Computed values

compound & symmetry & functional & result \\
\hline
LiVRuSi & F-43m & r²SCAN & splitting of the top two valence bands 0.00 eV \\
triclinic C$_{17}$H$_{15}$NO$_3$ & P-1 & HSE06 & calculated direct gap E$_g$^dir 3.29 eV; calculated E$_{gap}$ with SO coupling 3.14 eV \\
orthorhombic Al$_3$Ca$_4$Ge & Pmm2 & r²SCAN & interband imaginary permittivity ε″ at 0.5 eV 15; interband imaginary permittivity ε″ at 0.75 eV 13; interband imaginary permittivity ε″ at 1 eV 17; interband imaginary permittivity ε″ at 1.25 eV 21; interband imaginary permittivity ε″ at 1.5 eV 17; interband imaginary permittivity ε″ at 2 eV 17 \\
Li2HfTiRh2Ge2 & P-4m2 & r²SCAN & heat of formation -0.77 eV per atom \\
trigonal InTiHfN & P-3m1 & r²SCAN & average volume per atom 15.6 Å3/atom \\
tetragonal InTlNa$_2$Se$_4$ & I-4 & r²SCAN+rVV10 & shear modulus G 5.7 GPa; Young's modulus of elasticity 15.7 GPa; ν 0.39; mass density 4.70 g cm⁻³; hydrostatic bulk modulus 15.5 GPa; universal elastic anisotropy index 10 \\
monoclinic Al$_{11}$PtLa & C2/m & r²SCAN & σ$_{abs}$/V for a small spherical nanoparticle in water at λ = 400–700 nm 8.5 μm²/μm³; σ$_{abs}$/V for a small spherical nanoparticle in water at λ = 700–1350 nm 1.9 μm²/μm³ \\
PdVO4 & I41md & r²SCAN & density of states at the Fermi level 0.028 per eV per atom \\